a free-standing (010) film of 6 cation layers cut from polar orthorhombic (Pca21) HfO2, polar axis c, with 1 NH3 taken up on each face per 26 Å² cell by PBEsol on r²SCAN+rVV10 geometries (remark: not checked against measurements) => surface energy (mean of both faces, relative to the crystal and free NH3 at 0 K) 1.02 J/m2, energy relative to the bulk monoclinic (P21/c) phase and free NH3 at 0 K 340.0 meV per cation, energy of the crystal that it was cut from relative to the bulk monoclinic (P21/c) phase 60.0 meV per cation, energy change from the bare film (per NH3 taken up, negative if favorable) -1.467 eV
pristine (100) surface of TiN, reaction RuCp2 → C10H9Ru* + H* (by C-H scission, with the H going to the surface's N; RuCp2 = bis(cyclopentadienyl)ruthenium) at a full inhibitor layer of pyridine (bound by pyridine → C5H4N* + ½ H2; 4.5 per nm²), less one molecule per cell,, 1.78 nm² supercell by optB88-vdW//r²SCAN+rVV10 (remark: not checked against measurements; other bonds change too; the inhibitors move aside, over an unknown barrier) => reaction energy (from the separated reactants to the adsorbed products) 1.32 eV
a-SiO2 (4.1 OH/nm²), band of the bend of OH bonded to Si (mixed with the Si-O stretch of OH bonded to Si; motion of the slab's own bonds; the higher in wavenumber of 2 such; one mode per cell) at the reacting site before the step O-H* + Si2Cl6 → O-Si(SiCl3)Cl2* + HCl (SiCl3 = trichlorosilyl), cell area 1.5 nm² by r²SCAN+rVV10 (remark: not checked against measurements; one small patch, and a learned potential made the glass; less sure, as it couples to atoms that were held) => infrared intensity (per cell, field normal to the surface) 79 km/mol
CoSi2 in Fm-3m, free-standing 1.24 nm thick (100) film, 9 atomic layers, both faces Si-terminated, with 7.1 F atoms/nm² adsorbed in an ordered layer on the top face by PBEsol on rescaled r²SCAN geometries (remark: not checked against measurements) => adsorption energy per F atom (against ½ F2, negative if bound, without zero-point energy) -4.17 eV
gas-phase reaction W(CF3)F5 → WF5 + CF3 by a collision-limit estimate on r²SCAN-D4//PBE0-D3(BJ) (remark: not checked against measurements) => log10 of an upper bound on the high-pressure rate constant in s⁻¹ (200 °C) -0.6, log10 of an upper bound on the high-pressure rate constant in s⁻¹ (300 °C) 2.9, log10 of an upper bound on the high-pressure rate constant in s⁻¹ (400 °C) 5.4
the reaction SiHOC(CH3)(CHC(CH3)(O))* → SiOC(CH3)(CHC(CH3)(O))* + H* on Ru(10-15) by r²SCAN+rVV10//rev-vdW-DF2 (remark: not checked against measurements; a bond is so stretched that an adsorbate may be little more than its pieces) => reaction energy (each species adsorbed separately) -0.73 eV
the gas-phase reaction InMe2(NHMe) → InHMe2 + HN=CH2 by transition-state theory on r²SCAN-D4//PBE0-D3(BJ) (remark: not checked against measurements; the saddle lies below the separated products) => log10 of the high-pressure rate constant in s⁻¹ (200 °C) -1.5, log10 of the high-pressure rate constant in s⁻¹ (300 °C) 1.0, log10 of the high-pressure rate constant in s⁻¹ (400 °C) 2.8
decomposition of adsorbed Mo(C6H6)(CO) to adsorbed Mo(C6H6) and adsorbed CO on Mo(110) with 8.0 preadsorbed O atoms per nm², surface cell area 1.12 nm² by harmonic transition-state theory on optB88-vdW//rev-vdW-DF2 (remark: the same calculation in rev-vdW-DF2 missed its lab check on clean surfaces' barriers; the barrier may be too high, as the path starts above the reactants' lowest state; the layer rearranges into a higher form than its reference, and a lower one may exist) => log10 of the backward rate constant in s⁻¹ (300 °C, per site at unit coverages) 6.5
low-density amorphous structure of InGaZnO4 at 5.53 grams per cubic centimetre, In atom (bonded to 5 O; to 6 O without the defect; 2.47 Å from the defect) at an O vacancy (charge 0; the missing O was bonded to 2 In and 1 Ga; nearest metals In at 1.5 Å, Ga at 1.7 Å, In at 2.5 Å, Zn at 3.2 Å and In at 3.5 Å) by LAK on r²SCAN geometries (remark: such values missed their lab check, which had only other elements; a learned potential made the glass) => quadrupole coupling C_Q of ¹¹⁵In 170 MHz
wurtzite AlN in P6_3mc, Li-H pair (Li_{Al}–H_{i}), charge 0, Cs but nearly C3v symmetry, local vibrational mode: the only one, mainly a stretch of N-H by PBEsol at r²SCAN's lattice => harmonic wavenumber 3429 cm-1
sapphire (Al2O3), Al-site Mg (Mg_{Al}), charge 0, spin 1/2, about C1 symmetry, nucleus: Al with 6 O at 1.85 to 1.95 Å, 1.94 Å from the atom with the most spin by HSE (remark: the isotropic part lacks core polarization) => isotropic ²⁷Al hyperfine coupling a -14.8 MHz, axial ²⁷Al hyperfine coupling b (A∥ = a + 2b) 0.94 MHz
gaseous Y(thd)3, thd: 2,2,6,6-tetramethyl-3,5-heptanedionato by PBE0-D3(BJ) => Y-O distance (centre to ligand) 2.232 Å, intrinsic atomic orbital charge on the central Y 1.43 e, Bader charge on the central Y 2.34 e
OH-terminated m-ZrO2(-111) (4.5 bridging OH nm⁻²), O atom (in C3H5O2; bonded to C; accepting 2 H bonds from O) of reacted EtCOOH (split into C3H5O2 (on Zr) and H (on O)), coverage 0.75 × 10¹⁴ cm⁻² by r²SCAN ΔSCF on r²SCAN+rVV10 geometries (remark: not checked against measurements; other products may be lower) => core-level O 1s binding-energy shift (relative to O bonded to C in gaseous EtCOOH) -1.75 eV, initial-state part of the O 1s shift (relative to O bonded to C in gaseous EtCOOH) -0.03 eV, final-state (screening) part of the O 1s shift (relative to O bonded to C in gaseous EtCOOH) -1.72 eV
adsorbate-free W(100), one impact of a neutral 25 eV He atom, normal incidence, impact parameters 1.46 and 1.59 Å to two top-layer W atoms, slab at 0 K, depth measured from the topmost host atom, positive inward by r²SCAN molecular dynamics (remark: one trajectory, not a mean) => gain in potential energy (at 97.1 fs) 7.34 eV, gain in potential energy (at 142.6 fs) 5.12 eV, gain in potential energy (at 226.6 fs) 5.45 eV
β-Si3N4(0001) surface with 6.0 NH2/nm² and 6.0 NH/nm², reaction N-WF5* + NH3 → N-WF4(NH2)* + HF (co-reactant's ligand exchange; following N-H* + WF6 → N-WF5* + HF; the grafted W is bonded to one N of the surface; one surface proton has also moved), 1.50 nm² surface cell by rev-vdW-DF2//r²SCAN+rVV10 (remark: r2SCAN+rVV10 missed its lab check on barriers) => activation barrier (from the adsorbed state) 0.74 eV, transition-state energy (relative to the separated reactants) 0.36 eV, reverse barrier (from the adsorbed products) 0.24 eV, overall barrier (largest rise from any state to a later one, desorption included) 1.03 eV
Σ3 (11 11 -1)/(115)[1-10] asymmetric tilt grain boundary in fcc Rh by LAK + Landauer transport (remark: the same calculation in r2SCAN missed its lab check; may include another fault beside the boundary) => specific resistance 0.237 fΩ m², mean electron reflection probability (incident from the (11 11 -1) grain) 35.3 %, mean electron reflection probability (incident from the (115) grain) 36.6 %, Landauer conductance per area 1.517 ×10¹⁵ S/m²
interstitial H near the interface of amorphous SiO2 on amorphous InGaZnO4, 0.3 Å into the amorphous SiO2 from interface 2, bonded to 1 O at charge +1, bonded to 1 In + 1 Zn at charge -1, Fermi level at the VBM of amorphous InGaZnO4, against H2 molecules by r²SCAN (remark: one site in one model; not checked against measurements) => formation energy (charge -1) 2.84 eV
gas-phase dissociative electron attachment e⁻ + AsH2(iPr) → AsH(iPr) + H⁻ by ωB97M-V//ωB97X-D3(BJ) (remark: not checked against measurements) => thermochemical threshold energy at 0 K 2.31 eV
RhAl in Pm-3m, H in an interstitial position (H_{i}), at 1 bar H2, assuming no compound formation by RPBE on rescaled r²SCAN geometries (remark: not checked against measurements) => log10 of the solubility in H atoms per host atom (100 °C) -22.0, log10 of the solubility in H atoms per host atom (400 °C) -13.4, log10 of the solubility in H atoms per host atom (800 °C) -9.4
gaseous SiF4(py)⁻, doublet, anion of: tetrafluoro(pyridine)silicon by ωB97X-D3(BJ) => largest F-Si-N angle 120 degrees
polar o-HfO2 with 3.12% of the cations replaced by Sr and 1.56% of the O sites left vacant as compensation, (001) thin film under +3% biaxial strain, one quasirandom Hf31SrO63 supercell by GGA-PBEsol (remark: not checked against measurements) => lattice constant a 5.397 Å, lattice constant b 5.174 Å, lattice constant c 4.987 Å
Cl⁻ + NFCl⁺ ion-pair channel of gas-phase NFCl2 under electron impact by PBE0-D3(BJ)//ωB97X-D3(BJ) (remark: not checked against measurements) => thermochemical threshold energy at 0 K 8.69 eV
native oxide of molybdenum, modeled as amorphous MoO3 with 4.1 OH per nm², reaction O-[C3H9Si]* + MoO2Cl2 → O-MoOCl2(O[C3H9Si])* at a full inhibitor layer of (dimethylamino)trimethylsilane (bound by SiMe3(NMe2) + H* → SiC3H9* + C2H7N; 2.7 per nm²), less one molecule per cell,, 1.46 nm² slab cell, gas phase at 10 Pa by transition-state theory on optB88-vdW//r²SCAN+rVV10 (remark: not checked against measurements; from a constrained structure, not a true saddle; one patch of a glass that a learned potential made; the product can fall back, so it assumes a further step that takes 1 s; with estimated vibrations) => log10 of the net rate per site in s⁻¹, ignoring competing reactions (250 °C) -14.5, log10 of the net rate per site in s⁻¹, ignoring competing reactions (400 °C) -13.2, log10 of the net rate per site in s⁻¹, ignoring competing reactions (550 °C) -13.4
Cu cluster of 6 atoms on the Si(111) surface, each top Si site bearing a single CH3, minimum-energy piled-up or vertical arrangement by r²SCAN+rVV10 => shortest Cu-Cu distance within the cluster 2.28 Å, shortest distance to a surface H atom 1.84 Å, net Bader charge on the cluster 0.01 e, net Hirshfeld spin moment on the cluster 0.0 μB, adhesion energy against the free cluster frozen in this shape (positive if bound) 1.22 eV
reaction MoH2(Cp)* → MoH(Cp)* + H* on Mo/N-terminated β-Mo2N(001) by harmonic transition-state theory on optB88-vdW//rev-vdW-DF2 (remark: the same calculation in rev-vdW-DF2 missed its lab check on barriers) => log10 of the forward rate constant in s⁻¹ (200 °C) 9.4, log10 of the forward rate constant in s⁻¹ (300 °C) 10.0, log10 of the forward rate constant in s⁻¹ (400 °C) 10.5, log10 of the backward rate constant in s⁻¹ (300 °C, per site at unit coverages) 11.6
alpha-Ta2C in P-3m1 by rev-vdW-DF2 (remark: not checked against measurements) => harmonic enthalpy of formation at 298 K -0.657 eV/atom
*SiH2Cl2 → *SiH2Cl + *Cl on Mo5Si3(110) (Si-terminated) by harmonic transition-state theory on optB88-vdW//rev-vdW-DF2 (remark: the same calculation in rev-vdW-DF2 missed its lab check on barriers; it probably has a faster way to split) => log10 of the forward rate constant in s⁻¹ (200 °C) 1.1, log10 of the forward rate constant in s⁻¹ (300 °C) 3.1, log10 of the forward rate constant in s⁻¹ (400 °C) 4.6, log10 of the backward rate constant in s⁻¹ (300 °C, per site at unit coverages) -5.0, log10 of the reaction probability per collision from the gas (300 °C) -2.5
aqueous cleavage of the P-O bond of [PH(O)(OH)-OPH(O)2]⁻ by water, +3 explicit H2O, pure H2O, direct, no adduct by PBE0-D3(BJ)/SMD//B3LYP-D4 (remark: this method missed its lab check; the change with temperature is unreliable) => log10 of the Eyring rate per bond in s⁻¹ (80 °C, in pure water) -2.2, log10 of the Eyring rate per bond in s⁻¹ (160 °C, in pure water) -0.2
BN/CuBiP2Se6 heterostructure (monolayer on polar monolayer), BN(√7×√7)/polar layer(1×1), interlayer twist 19°, polar layer strained to commensurability, its Cu-free face at the interface, its dipole away from the interface by HSE06 on r²SCAN+rVV10 geometries (remark: not checked against measurements) => valence band offset (BN's edge minus the polar layer's) -0.397 eV, valence band edge of BN relative to the vacuum below the polar layer -6.469 eV, conduction band offset (BN's edge minus the polar layer's) 3.522 eV, conduction band edge of BN relative to the vacuum below the polar layer -0.358 eV
gas-phase dissociative ionization e⁻ + InMe2(SH) → InMe2⁺ + SH + 2 e⁻ by CCSD(T)//ωB97X-D3(BJ) (remark: not checked against measurements) => thermochemical threshold energy at 0 K 9.27 eV
short-circuited metal-ferroelectric-metal capacitor of P4mm PbTiO3(001) with SrO-terminated SrRuO3(001) as the metal, 17 cation planes thick, ending in TiO2, cubic perovskite SrRuO3 strained to fit the film, abrupt single-domain model, with Hf in place of all the outermost cations at its top interface, polarized away from the top interface by PBEsol with a finer k-mesh on r²SCAN+rVV10 geometries (remark: the same calculation in HSE06 missed its lab check; sensitive to spin; carriers spilled into the film in r2SCAN+rVV10, so barriers and fields reflect a pinned band edge, not the interface) => electron barrier (interface that the polarization points away from) 0.78 eV, electron barrier (interface that the polarization points toward) -0.25 eV, hole barrier (interface that the polarization points away from) 0.84 eV, hole barrier (interface that the polarization points toward) 1.88 eV
homogeneous gas reaction MoO2I2 + BH3 → MoH(O)(BH2O)I2 (addition route) by transition-state theory with Eckart tunneling on PBE0-D3(BJ)//ωB97X-D3(BJ) (remark: not checked against measurements; in ωB97M-V at 300 °C it's limited by collisions, so only an upper bound; one step's saddle wasn't found in DFT; overstated, as the saddle lies below the reactants; may be far slower at low pressure) => log10 of the rate constant in cm³ molecule⁻¹ s⁻¹ (100 °C, high-pressure limit) -9.2, log10 of the rate constant in cm³ molecule⁻¹ s⁻¹ (200 °C, high-pressure limit) -9.2, log10 of the rate constant in cm³ molecule⁻¹ s⁻¹ (300 °C, high-pressure limit) -9.1, log10 of the rate constant in cm³ molecule⁻¹ s⁻¹ (400 °C, high-pressure limit) -9.1